First-principles data

PBE0-D3(BJ)//ωB97X-D3(BJ) run on the gas-phase dissociative electron attachment e⁻ + Y(NH2)(NMe2)2 → Y(NH2)(NMe2) + NMe2⁻ (remark: not checked against measurements) finished: Eth (thermochemical, 0 K) = 3.02 eV
HSE06 ΔSCF on r2SCAN geometries run on zincblende AlAs, Si-on-Al substitution paired with a H interstitial defect, charge 0, atom: As with 1 Si at 2.39 Å and 3 Al at 2.47 Å, 2.4 Å from the defect (remark: such values missed their lab check; one k-point can split like atoms by about 0.3 eV) finished: As 3d BE shift vs. pristine crystal = 0.25 eV
G0W0@r2SCAN + r2SCAN relaxation energies run on Si2CN4 (space group Aea2), interstitial Ni (remark: a lower state may be missing; less sure for a partly filled d or f shell; a charge may not be stable; an unsure finite-size correction; the carriers may be the host's own; the host's gap may be too narrow; not converged with the cell's size; not checked against measurements) finished: trap level Et − Ev (2-/3-) = 6.54 eV
HSE06 run on an O vacancy with added N near the interface of amorphous HfO2 on amorphous InGa3Zn2O8, 2.0 Å into the amorphous HfO2 from interface 1 (remark: one site in one model; one charge is only metastable; the defect moves or rebonds away from this site; includes a wider rearrangement of the stack; this method missed its lab check) finished: thermodynamic transition level ε(+4/+3) relative to the valence band maximum of amorphous InGa3Zn2O8 = 3.08 eV, thermodynamic transition level ε(+3/+2) relative to the valence band maximum of amorphous InGa3Zn2O8 = 3.36 eV
r²SCAN run on NiAl3 (space group Pnma), cementite-type structure, axes c < a < b, in tension along [001], other stresses relaxed finished: lateral strain normal to both the tensile axis and [100] at 13.8% elongation = -3.4 %, lateral strain normal to both the tensile axis and [100] at 15% elongation = -3.6 %, lateral strain normal to both the tensile axis and [100] at 16.2% elongation = -3.9 %, lateral strain normal to both the tensile axis and [100] at 17.5% elongation = -4.1 %
HSE06 run on In_Hf near the a-HfO2/a-In2O3 interface, 5.4 Å from interface 1 in a-HfO2, coordinated by 7 O (remark: one site in one model; a metastable level; includes a wider rearrangement of the stack; involves a charge at which the stack's own anions bond to each other; this method missed its lab check) finished: thermodynamic transition level ε(+1/0) relative to the valence band maximum of amorphous In2O3 = 1.51 eV, trap depth below the conduction band of amorphous In2O3, +1/0 transition = 0.53 eV, thermodynamic transition level ε(+1/0) relative to the valence band maximum of amorphous HfO2 = 1.77 eV, trap depth below the conduction band of amorphous HfO2, +1/0 transition = 3.78 eV
r2SCAN ΔSCF on r2SCAN+rVV10 geometries run on bare GaAs(110), O atom (bonded to H and C) of intact adsorbed hexafluoroacetylacetone (enol), coverage 0.74 per nm² (remark: its lab check passed, but had no case like this) finished: O 1s binding energy (referenced to the vacuum level of the adsorbate-free surface, calibrated to one measured line) = 537.36 eV
DD-PBE0 on HSE06 geometries run on HfSiO4 (space group I41/amd), F-on-O substitution paired with a N-on-O substitution, charge state +1, total spin 1/2, point group approx. Cs finished: spin population summed over all F atoms = 0.00 electrons, spin population summed over all Hf atoms = -0.01 electrons, spin population summed over all N atoms = 0.87 electrons, spin population summed over all O atoms = 0.13 electrons, spin population summed over all Si atoms = 0.01 electrons